compound & space group & system & method & remark & ²⁹Si isotropic hyperfine coupling constant [MHz] & axial spin-dipolar term b of the ²⁹Si A-tensor (A∥ = a$_{iso}$ + 2b) [MHz] \\
\hline
3C-SiC & F-43m & Fe on Si's site, 3C polytype, charge +2, spin 1, about Td symmetry, nucleus: Si with 4 C at 1.88 to 1.90 Å, 6.17 Å from the atom with the most spin, mean of 12 alike & PBEsol on HSE06 geometries & may be spin-contaminated; the isotropic part lacks core polarization & -0.44 & -0.14 \\
disilicon dinitride oxide & Cmc2$_1$, orthorhombic & B–Al defect pair (BSi–AlSi), charge -1, spin 1/2, about C1 symmetry, nucleus: Si with 1 O at 1.61 Å and 3 N at 1.74 Å, 4.0 Å from the atom with the most spin & DFT-HSE06 & the isotropic part lacks core polarization & -4.98 & -0.94 \\